* gas-phase dissociative ionization e⁻ + CF2=CFCH=CH2 → CF2CFCHCH⁺ (rearranged) + H + 2 e⁻, parent molecule: 1,1,2-trifluoro-1,3-butadiene: B2GP-PLYP-D3(BJ)//ωB97X-D3(BJ) (remark: this method's mean absolute error is over its lab check's limit) thermodynamic threshold (T = 0 K) 11.91 eV
* an adlayer of NH on Ir(211), 1.09 nm² cell: rev-vdW-DF2 E_f per adsorbate at 0.9 nm⁻² (average, referenced to NH3(g) and H2(g)) -0.43 eV, E_f per adsorbate at 3.7 nm⁻² (average, referenced to NH3(g) and H2(g)) -0.19 eV, E_f per adsorbate at 5.5 nm⁻² (average, referenced to NH3(g) and H2(g)) 0.01 eV, E_f per adsorbate at 7.3 nm⁻² (average, referenced to NH3(g) and H2(g)) 0.16 eV, E_f per adsorbate at 9.1 nm⁻² (average, referenced to NH3(g) and H2(g)) 0.29 eV, E_f per adsorbate at 11.0 nm⁻² (average, referenced to NH3(g) and H2(g)) 0.38 eV
* amorphous indium gallium zinc oxide with an atomic ratio of In:Ga:Zn = 1:3:2, In atom (with a share of the trapped electrons; neighbours O at 2.08, 2.15, 2.24 and 2.64 Å; nearest metal Ga at 2.57 Å; 3.81 Å from the defect) at interstitial H (charge -1; as a hydroxyl; nearest metals Zn at 2.4 Å, Zn at 2.5 Å, Zn at 2.8 Å, In at 2.9 Å and Ga at 2.9 Å): LAK on r2SCAN geometries (remark: such values missed their lab check, which had only other elements; a learned potential made the glass; metals trap two of the electrons, and in HSE06 such forms are almost never as stable as charge +1) nuclear quadrupole interaction constant C_Q(¹¹⁵In) -474 MHz, asymmetry parameter of the nuclear quadrupole interaction 0.30
* alpha-Si3N4 in P31c, Hf on Si's site, on the 6c site with 4 N neighbours at a mean 1.74 Å, with the pure elements as reservoirs: HSE (remark: a hybrid suits this metal reservoir poorly; not checked against measurements) formation energy E_f of the defect with charge -4 for a Fermi level at the top of the valence band 22.29 eV
* the gas-phase dissociation BMe(OtBu)⁺ → BMe⁺ + OtBu: ωB97M-V//ωB97X-D3(BJ) (remark: not checked against measurements) dissociation energy at 0 K 8.30 eV
* reaction RuO(PhEt)* → RuO* + PhEt* on Ru(0001), PhEt: ethylbenzene: rev-vdW-DF2 (remark: this method missed its lab check; DFT didn't follow the whole path; an earlier saddle may be higher) forward activation barrier from the adsorbed reactant 0.66 eV
* amorphous indium gallium zinc oxide with an atomic ratio of In:Ga:Zn = 3:2:1, Ga atom (with a share of the trapped electrons; neighbours O at 1.88, 1.92 and 1.94 Å; nearest metal In at 2.62 Å; 2.08 Å from the defect) at an O vacancy holding one H (charge -1; as H on metal; the missing O was bonded to 2 In, 1 Ga and 1 Zn; nearest metals Ga at 2.1 Å, In at 2.1 Å, Zn at 2.4 Å, In at 2.5 Å and In at 3.6 Å): r²SCAN (remark: not checked against measurements; a learned potential made the glass; metals trap two of the electrons, and in HSE06 such forms are almost never as stable as charge +1; includes a lasting rearrangement of the glass; without the cell's charged background, about 0.2 eV higher per unit of positive charge; with the core hole its sign may differ) Ga 1s binding energy shift without final-state effects, relative to the Ga average in the defect-free film 0.55 eV, Ga 1s BE shift (initial state only, same atom, defective minus pristine) 0.63 eV
* amorphous In-Ga-Zn oxide (In:Ga:Zn = 4:2:3), O atom (neighbours Ga at 1.89 Å (which has 5 O), In at 2.08 Å (6 O), In at 2.12 Å (6 O); 2.73 Å from the defect) at interstitial H (charge -1; as H on metal; nearest metals In at 1.7 Å, In at 2.4 Å, In at 3.1 Å, Zn at 3.3 Å and Zn at 3.6 Å): HSE06 on r2SCAN geometries (remark: such values missed their lab check; a learned potential made the glass; usually not the lowest form at this charge) ¹⁷O C_Q 3.60 MHz, asymmetry parameter of the nuclear quadrupole interaction 0.61
* bare Cu(111), reaction AlMe3 → AlMe2* + Me* (AlMe3 = trimethylaluminium) at a full inhibitor layer of butanethiol (bound by BuSH → C4H9S* + ½ H2; 6.1 per nm²), less one molecule per cell,, 1.48 nm² cell, gas at 10 Pa: transition-state theory on optB88-vdW//r2SCAN+rVV10 (remark: not checked against measurements; from a constrained structure, not a true saddle; the product can fall back, so it assumes a further step that takes 1 s; the top may be a constrained point on the way into the layer; with estimated vibrations) base-10 logarithm of the per-site net rate in s⁻¹ at 150 °C, assuming no competing reactions -13.0, base-10 logarithm of the per-site net rate in s⁻¹ at 250 °C, assuming no competing reactions -12.9, base-10 logarithm of the per-site net rate in s⁻¹ at 350 °C, assuming no competing reactions -12.8
* 8-formula-unit SrTiO3 perovskite supercell with 1 Ce substituted for Ti, stress-free, space group R3, pseudocubic axes a ≤ b ≤ c: PBEsol on r2SCAN+rVV10 geometries (remark: not checked against measurements) mean Born effective charge Z*aa of Ce 5.95 e, mean cerium dynamical effective charge along the b axis 5.95 e, Born effective charge along c averaged over all Ce ions 5.95 e, mean Born effective charge Z*aa of O -2.89 e, mean oxygen dynamical effective charge along the b axis -2.89 e, Born effective charge along c averaged over all O ions -2.89 e
* wurtzite GaN with Mg on 25% of the cation sites and Ti on 25% of the cation sites, stress-free, one quasi-random Ga24Mg12Ti12N48 cell, single domain: r2SCAN+rVV10 (remark: this method missed its lab check) d33 8.8 pm/V, d31 -3.5 pm/V, d15 -2.7 pm/V, effective piezoelectric coefficient d33,f of a clamped film along c 5.51 pm/V
* gaseous SiF3(SH)⁻, doublet, in loosely held pieces, anion of: trifluoro(sulfanyl)silane: ωB97X-D3(BJ) Hirshfeld charge of the silicon atom 0.36 e, Hirshfeld charge on each F atom -0.24 e, Hirshfeld Nα − Nβ for the Si atom 0.06, Hirshfeld spin population ρ_spin of each F 0.00
* dissociative electron capture by gaseous WOCl to give WO⁻ and atomic chlorine: CCSD(T)//ωB97X-D3(BJ) (remark: not checked against measurements; some of this molecule's thresholds have a large triples correction) thermodynamic threshold (T = 0 K) 3.43 eV
* gas-phase DEA reaction VCl4 + e⁻ → VCl3 + Cl⁻: ωB97M-V//ωB97X-D3(BJ) (remark: not checked against measurements; unsure, as CCSD(T) disagrees) thermodynamic threshold (T = 0 K) -0.75 eV
* beta-Ga2O3 in C2/m, Si on Ga's site next to interstitial H, charge 0, at a 4-fold site of Ga, C1 symmetry, atom: the defect's H, with 1 Si and 1 Ga as neighbours: r²SCAN bond angle θ(Si-H-Ga) 109 deg
* dried non-crystalline SiO2 with strained, surface-exposed Si and an areal density of 1.4 free OH per nm², gain peak (mostly the antisymmetric Si-O stretch of O bonded to two Si) in the infrared difference spectrum (after less before, reacting groups only, field normal to the surface, 20 cm-1 line width) of the step O-H* + SiMe3(NMe2) → O-SiMe3* + HNMe2, slab model with a cell area of 1.5 nm²: r2SCAN+rVV10 (remark: not checked against measurements; one small patch, and a learned potential made the glass; the product may have lower forms) IR intensity gained per cell (single-line equivalent at equal height) 140 km/mol